Simulation summary

Task: estimate the PBEsol on rescaled r2SCAN geometries result for cleavage on the (210) plane of Si (Fd-3m) (with a stepped cut in a cell of 6.66 × 10.18 Å at 103°) (remark: not checked against measurements; may be of another magnetic state).
Answer: ideal work of separation to form two relaxed surfaces in the most favorable configuration found with r2SCAN 2.98 J m⁻²

Q: What does RPBE on rescaled r2SCAN geometries give for decohesion between adjacent (100) planes in In (I4/mmm) (body-centred tetragonal structure, cut between atomic planes 1.61 Å apart) (remark: not checked against measurements; in r2SCAN the structure is unstable, or nearly so, even before it's strained)?
A: The ideal work of separation to form two surfaces relaxed with (1×1) periodicity is 0.508 J m⁻², the unrelaxed cleavage energy (total for both faces) is 0.528 J m⁻² and the rigid-block cohesive strength estimated at the separation of maximum traction in r2SCAN is 3.16 GPa.

Task: estimate the r²SCAN result for decohesion between adjacent (110) planes in zirconium carbide (ZrC) (Fm-3m) (cut between atomic planes 1.67 Å apart, with Zr and C outermost on both sides) (remark: not checked against measurements).
Answer: ideal work of separation to form two surfaces relaxed with (1×1) periodicity 6.94 J m⁻², unrelaxed cleavage energy (total for both faces) 7.56 J m⁻², ideal cleavage strength (rigid separation) 45.3 GPa, separation δ at maximum traction 0.6 Å and ideal work of separation per severed bond (no relaxation) 1.85 eV

Q: What does r2SCAN+rVV10 on r2SCAN geometries give for cleavage along a (111) plane doped with P at Al sites in Al (Fm-3m) (3.63 P per nm² or 1 per 4 primitive cells of the plane, neutral cell, cut between atomic planes 2.30 Å apart) (remark: not checked against measurements)?
A: The ideal work of separation to form two relaxed surfaces is 1.712 J m⁻².

Task: estimate the r²SCAN result for cleavage on the (110) plane of TiN (Fm-3m) (with a stepped cut in a cell of 4.23 × 5.98 Å) (remark: not checked against measurements; r2SCAN probably overstates the clean faces' magnetism).
Answer: ideal work of separation to form two relaxed surfaces in the most favorable configuration found with r2SCAN 4.52 J m⁻²

Task: estimate the r2SCAN+rVV10 on r2SCAN geometries result for decohesion between adjacent (111) planes in calcium fluoride (CaF<sub>2</sub>) (Fm-3m) (fluorite-type structure, cut between atomic planes 1.57 Å apart, with F outermost on both sides) (remark: not checked against measurements).
Answer: ideal work of separation to form two surfaces relaxed with (1×1) periodicity 1.22 J m⁻², unrelaxed cleavage energy (total for both faces) 1.224 J m⁻² and rigid-block cohesive strength estimated at the separation of maximum traction in r2SCAN 9.93 GPa

Q: What does r²SCAN give for decohesion between adjacent (111) planes in cobalt silicide (CoSi<sub>2</sub>) (Fm-3m) (fluorite-type structure, cut between atomic planes 1.53 Å apart, with Si outermost on both sides) (remark: not checked against measurements)?
A: The ideal work of separation to form two surfaces relaxed with (1×1) periodicity is 3.35 J m⁻², the unrelaxed cleavage energy (total for both faces) is 3.46 J m⁻², the ideal cleavage strength (rigid separation) is 31.5 GPa, the separation δ at maximum traction is 0.45 Å and the ideal work of separation per severed bond (no relaxation) is 0.53 eV.

Task: estimate the RPBE on rescaled r2SCAN geometries result for brittle cleavage on a (0001) plane containing an interstitial hydrogen layer in Ru (P6<sub>3</sub>/mmc) (3.95 H per nm² or 1 per 4 primitive cells of the plane, neutral cell, cut between atomic planes 2.13 Å apart) (remark: not checked against measurements).
Answer: ideal work of separation to form two relaxed surfaces 4.30 J m⁻²

Q: What does r²SCAN give for cleavage on the (0001) plane of MoP (P-6m2) (WC-type structure, with a stepped cut in a cell of 3.24 × 5.60 Å) (remark: not checked against measurements)?
A: The ideal work of separation to form two relaxed surfaces in the most favorable configuration found with r2SCAN is 5.10 J m⁻².

Task: estimate the RPBE on rescaled r2SCAN geometries result for decohesion between adjacent (100) planes in intermetallic NiAl (Pm-3m) (cut between atomic planes 1.43 Å apart, with Ni outermost on one side and Al on the other) (remark: not checked against measurements; may be of another magnetic state).
Answer: ideal work of separation to form two surfaces relaxed with (1×1) periodicity 4.26 J m⁻², unrelaxed cleavage energy (total for both faces) 4.42 J m⁻² and rigid-block cohesive strength estimated at the separation of maximum traction in r2SCAN 24.2 GPa

Q: What does r²SCAN give for decohesion between adjacent (110) planes in tungsten silicide (WSi<sub>2</sub>) (I4/mmm) (C11b structure, cut between atomic planes 2.27 Å apart, with W and Si outermost on both sides) (remark: not checked against measurements)?
A: The ideal work of separation to form two surfaces relaxed with (1×1) periodicity is 4.89 J m⁻², the unrelaxed cleavage energy (total for both faces) is 5.17 J m⁻², the ideal cleavage strength (rigid separation) is 38.9 GPa, the separation δ at maximum traction is 0.54 Å and the ideal work of separation per severed bond (no relaxation) is 0.95 eV.

Q: What does RPBE on rescaled r2SCAN geometries give for cleavage along a (111) plane doped with S at Cu sites in Cu (Fm-3m) (4.52 S per nm² or 1 per 4 primitive cells of the plane, neutral cell, cut between atomic planes 2.06 Å apart) (remark: not checked against measurements)?
A: The ideal work of separation to form two relaxed surfaces is 1.393 J m⁻².